PET-OMAD-S (machine-learned potential) gives HfZrCN in P4/mmm a bulk modulus of 237 GPa. HSE06 predicts that SrLaAg2Ge2 in P-3m1 has a bulk modulus of 55 GPa.